r²SCAN predicts that an O atom (bonded to 2 Ga; 3.07 Å from the defect) at an O vacancy (charge 0; the missing O was bonded to 2 In and 1 Zn; nearest metals Zn at 1.7 Å, In at 1.8 Å, In at 2.3 Å, Ga at 3.2 Å and Ga at 3.2 Å) in melt-quenched amorphous InGaZnO4 (quench rate 270 K/ps) (remark: not checked against measurements; a learned potential made the glass; with the core hole its sign may differ) has an O 1s XPS binding energy shift (initial-state approximation) referenced to the mean of all O sites in the defect-free film of -0.24 eV and a change in the atom's initial-state O 1s binding energy on introducing the defect of 0.04 eV.